Simulation summary

| Crystal | Symmetry | Method | Result |
|---|---|---|---|
| O7 Rh1 Sb1 Y2 | Imma | DFT-r2SCAN | yttrium 4d occupation number per atom 1.1; normalized first moment of the occupied Y 4d projected density of states about the VBM -4.96 eV; rhodium 4d occupation number per atom 7.3; normalized first moment of the occupied Rh 4d projected density of states about the VBM -2.41 eV; antimony 5s occupation number per atom 0.7; normalized first moment of the occupied Sb 5s projected density of states about the VBM -10.18 eV |
| In1 P1 S1 Se3 | P1 | r²SCAN+rVV10 | CBM effective mass 0.91 m_e |